Calculated properties

Calculations on an O atom (bonded to 2 In and 2 Zn; 3.88 Å from the defect) at interstitial H (charge -1; as a hydroxyl; nearest metals In at 2.5 Å, In at 2.5 Å, In at 2.8 Å, Zn at 2.8 Å and In at 3.0 Å) in InGaZnO4 (amorphous, quench rate = 270 K/ps) with HSE06 on r2SCAN geometries (remark: such values missed their lab check; a learned potential made the glass; metals trap two of the electrons, and in HSE06 such forms are almost never as stable as charge +1) yield a quadrupole coupling C_Q of ¹⁷O of 3.72 MHz.